## Ti₀.₂₅Zr₀.₇₅B₂ (P6/mmm), disordered solid solution
r2SCAN results
formation energy per atom: -1.04 eV/atom

## CuAl₀.₆₄₃B₀.₃₅₇Se₂ (I4̄2d), disordered solid solution
r2SCAN results
formation energy per atom: -0.53 eV/atom

## Sn₂Te₃ (R3̄m)
r2SCAN+rVV10 results
formation energy per atom: -0.23 eV/atom

## La₀.₅Y₀.₅AgSb₂ (P4/nmm), disordered solid solution
r2SCAN+rVV10 results
formation energy per atom: -0.79 eV/atom